Calculated properties

r2SCAN predicts that NbW2Mo3 [Amm2, #38] has a unit cell dimension a of 3.178 Å, a b-axis lattice constant of 4.507 Å, a cell parameter along the c axis of 13.46 Å, a D_calc of 12.89 g/cc and a mean nearest-neighbour distance of 2.729 Å.
PBEsol predicts that VMo2 [I4/mmm] (remark: without LO-TO splitting) has a highest Γ-point phonon frequency of 301 cm^-1.
r2SCAN predicts that RuB2 (ruthenium diboride) [Pmmn, #59] (+1% biaxial strain in the (010) plane, other dimensions held) has a density of states N(E) averaged over approximately E_F ± 0.2 eV of 0.200 states/eV per atom, an isotropically averaged Drude plasma energy of 3.593 eV, a directionally averaged resistivity–mean free path product of 19.82 10⁻¹⁶ Ω m², an energy relative to the unstrained structure of 4.018 meV atom⁻¹ and an average in-plane stress (tensile positive) of 6.967 GPa.
PBEsol gives YInW2O8 [P-3m1, #164] a computed energy band gap of 3.7 eV.
MACE-MPA-0 (machine-learned potential) predicts that PtAl6Si2 [P-62m, #189] has a G_VRH of 22.22 GPa, a Hill-averaged Young's modulus of 62.01 GPa, an elastic stiffness c11 of 138.8 GPa, an elastic stiffness c12 of 94.68 GPa, an elastic stiffness c13 of 74.93 GPa and an elastic stiffness c33 of 127.2 GPa.
PBEsol predicts that GeSiCSn [P-4m2, #115] has a computed energy band gap of 0.0 eV.
r2SCAN predicts that Ti5Al2 [C2/m, #12] (at 12 GPa) has a lowest optical-branch frequency at the BZ center (negative for an imaginary mode) of 173.3 cm^-1.
MACE-MPA-0 (machine-learned potential) predicts that Pt3CuAl2 [P4/mmm] (remark: doubtful: the cell is unstable against strain in DFT) has an elastic stiffness c11 of 145.2 GPa, an elastic stiffness c12 of 215.7 GPa, an elastic stiffness c13 of 166.5 GPa, an elastic stiffness c33 of 310.0 GPa and an elastic stiffness c44 of 76.27 GPa.
PET-OMat-S+D3(BJ) (machine-learned potential) predicts that BiF3 (bismuth(III) fluoride) [Cmcm, #63] has a lowest optical-branch frequency at the BZ center (negative for an imaginary mode) of 44.63 cm^-1.
r2SCAN gives CaZn2In [Fm-3m, #225] a density of states N(E) averaged over approximately E_F ± 0.2 eV of 0.302 states/eV per atom, an isotropically averaged Drude plasma energy of 6.823 eV and a directionally averaged resistivity–mean free path product of 12.29 10⁻¹⁶ Ω m².
r2SCAN predicts that CaMgTl2Br3Cl3 [P1, #1] (remark: doubtful) has a static refractive index n(0) averaged over directions of 1.895.
LDA gives Mn2PtB2 [Cmmm] a net magnetization of 1.0 μ_B/atom.
PBEsol predicts that Ca2Ru2GaSi [P4mm] has a computed energy band gap of 0.0 eV.
r2SCAN predicts that BaSr2ZrAl2O9 [P-3m1, #164] has a D_calc of 5.416 g/cc, a mean nearest-neighbour distance of 2.091 Å, a unit cell dimension a of 5.575 Å, a cell parameter along the c axis of 6.854 Å, an average distance between Sr and its 12 nearest neighbours of 2.790 Å and an average distance between Ba and its 12 nearest neighbours of 2.796 Å.
r2SCAN gives MgHfN2 [Pnma, #62] a volume per atom of 13 Å³/atom.
LDA gives Cu3Al5 [Pmm2] a density of states N(E) averaged over approximately E_F ± 0.2 eV of 0.330 states/eV per atom.
SevenNet-0 (machine-learned potential) gives CuPd5As [P4/mmm, #123] an incompressibility of 149 GPa.
SOGGA predicts that PbCd5Te2S4 [P1, #1] has a volume per atom of 28 Å³/atom.
PBEsol predicts that NbMo7 [P4/mmm, #123] has an elastic stiffness c33 of 472.5 GPa, an elastic stiffness c44 of 93.10 GPa, a VRH Poisson's ratio of 0.314, a longitudinal wave speed c_L in a polycrystal of 6.413 km s⁻¹, a v_t (polycrystal) of 3.343 km s⁻¹ and a Debye temperature Θ_D from the average sound velocity of 446.0 K.
PBEsol predicts that GaAlNP [R3m, #160] (-1% biaxial strain in the (0001) plane) has a volume per atom of 15 Å³/atom.
HISS gives VHfCN [I-4m2, #119] a computed energy band gap of 0.0 eV.
WC gives PdSnS2 [R-3m, #166] a density of states N(E) averaged over approximately E_F ± 0.2 eV of 0.589 states/eV per atom and a mean Fermi velocity ⟨v_F⟩ of 6.231 10⁵ m/s.
HSE06 predicts that KLi3AgNBr2 [R3m, #160] has a computed energy band gap of 0.3 eV.
r²SCAN+D4 gives Rb4AuI3 [Cmmm, #65] (at 4 GPa) (remark: without LO-TO splitting) a highest Γ-point phonon frequency of 135 cm^-1.